First-principles data

CoPd5Si3 (space group Amm2) was studied in r²SCAN, where its volumetric mass density equals 8.99 g/cm3, its cohesive energy per atom equals 4.90 eV atom⁻¹ and its DOS at EF equals 0.134 per eV per atom.

Sr2AgGe (space group Amm2, No. 38) was studied in r²SCAN+rVV10, where its volumetric mass density equals 4.90 g/cm3, its signed distance to the hull of all other phases (positive above) equals 94 meV per atom, its cohesive energy per atom equals 3.22 eV atom⁻¹ and its DOS at EF equals 0.59 per eV per atom.

Y3BiO6 (space group Ibca) was studied in r²SCAN+rVV10, where its volumetric mass density equals 6.18 g/cm3, its signed distance to the hull of all other phases (positive above) equals 44 meV per atom and its cohesive energy per atom equals 6.51 eV atom⁻¹.

Sn3BN5 (space group Pnma, No. 62) was studied in r²SCAN, where its volumetric mass density equals 7.04 g/cm3 and its cohesive energy per atom equals 4.54 eV atom⁻¹.

Sr2YMnO5 (space group Pnma) was studied in r²SCAN+U, where its volumetric mass density equals 5.30 g/cm3 and its signed distance to the hull of all other phases (positive above) equals 114 meV per atom.

Within r²SCAN, SrCaMoO5 (space group C2, No. 5) is found to have a volumetric mass density of 4.84 g/cm3, a signed distance to the hull of all other phases (positive above) of 68 meV per atom and a cohesive energy per atom of 5.78 eV atom⁻¹.

CoAu2Te5 (space group C2/m) was studied in r²SCAN+rVV10, where its volumetric mass density equals 8.63 g/cm3, its signed distance to the hull of all other phases (positive above) equals 20 meV per atom, its cohesive energy per atom equals 3.24 eV atom⁻¹ and its DOS at EF equals 0.23 per eV per atom.

CoScO3 (space group Pnma) was studied in r²SCAN, where its volumetric mass density equals 5.47 g/cm3, its signed distance to the hull of all other phases (positive above) equals 31 meV per atom and its cohesive energy per atom equals 6.02 eV atom⁻¹.

LaFeSnO5 (space group P21) was studied in r²SCAN+U+rVV10, where its volumetric mass density equals 6.25 g/cm3 and its signed distance to the hull of all other phases (positive above) equals 45 meV per atom.

Within r²SCAN+U, SrZnNiO3 (space group Pmmm, No. 47) is found to have a volumetric mass density of 6.03 g/cm3.

Within r²SCAN+U, CuFeSc2O5 (space group R3m, No. 160) is found to have a volumetric mass density of 4.44 g/cm3.

Within r²SCAN, CeTiGe2 (space group Pbcm) is found to have a volumetric mass density of 6.58 g/cm3, a signed distance to the hull of all other phases (positive above) of 250 meV per atom, a cohesive energy per atom of 4.64 eV atom⁻¹ and a DOS at EF of 0.61 per eV per atom.

BiVSiO6 (space group P21/c, No. 14) was studied in r²SCAN+rVV10, where its volumetric mass density equals 5.03 g/cm3, its signed distance to the hull of all other phases (positive above) equals 119 meV per atom and its cohesive energy per atom equals 5.61 eV atom⁻¹.

Within r²SCAN, Li2MnAlH6 (space group Fm-3m, No. 225) is found to have a volumetric mass density of 2.29 g/cm3 and a cohesive energy per atom of 2.49 eV atom⁻¹.

GaCr2VN2 (space group Cmcm, No. 63) was studied in r²SCAN, where its volumetric mass density equals 6.46 g/cm3, its cohesive energy per atom equals 4.74 eV atom⁻¹ and its DOS at EF equals 0.208 per eV per atom.

Ga5C (space group Aem2, No. 39) was studied in r²SCAN, where its volumetric mass density equals 5.68 g/cm3, its signed distance to the hull of all other phases (positive above) equals 29 meV per atom, its cohesive energy per atom equals 3.61 eV atom⁻¹ and its DOS at EF equals 0.14 per eV per atom.

AgCrO4 (space group P4/n) was studied in r²SCAN+U, where its volumetric mass density equals 4.08 g/cm3 and its signed distance to the hull of all other phases (positive above) equals 79 meV per atom.

Within r²SCAN+rVV10, Pd5Te3 (space group R3, No. 146) is found to have a volumetric mass density of 9.14 g/cm3, a signed distance to the hull of all other phases (positive above) of 50 meV per atom, a cohesive energy per atom of 4.04 eV atom⁻¹ and a DOS at EF of 0.40 per eV per atom.

chalcopyrite LiInTe2 was studied in r²SCAN+rVV10, where its volumetric mass density equals 4.79 g/cm3, its signed distance to the hull of all other phases (positive above) equals -31 meV per atom and its cohesive energy per atom equals 3.07 eV atom⁻¹. Experiment gives LiInTe2 (I-42d) a density of 4.87 g/cm³ (tetragonal).

Ag2RhSiSe5 (space group P-1, No. 2) was studied in r²SCAN+rVV10, where its volumetric mass density equals 6.18 g/cm3, its signed distance to the hull of all other phases (positive above) equals 33 meV per atom and its cohesive energy per atom equals 3.75 eV atom⁻¹.

Within r²SCAN, MgMn2ZnGe2 (space group P4mm) is found to have a volumetric mass density of 5.73 g/cm3, a signed distance to the hull of all other phases (positive above) of 41 meV per atom, a cohesive energy per atom of 3.07 eV atom⁻¹ and a DOS at EF of 0.38 per eV per atom.

Within r²SCAN, Cu2ZrRuO6 (space group P21, No. 4) is found to have a volumetric mass density of 6.20 g/cm3, a signed distance to the hull of all other phases (positive above) of 137 meV per atom and a cohesive energy per atom of 5.33 eV atom⁻¹.

Within r²SCAN+rVV10, V2OS3 (space group C2/m, No. 12) is found to have a volumetric mass density of 3.69 g/cm3, a signed distance to the hull of all other phases (positive above) of 70 meV per atom, a cohesive energy per atom of 5.06 eV atom⁻¹ and a DOS at EF of 0.17 per eV per atom.

YGeO3 (space group P21/m, No. 11) (no spin) was studied in r²SCAN, where its volumetric mass density equals 4.85 g/cm3 and its cohesive energy per atom equals 6.07 eV atom⁻¹.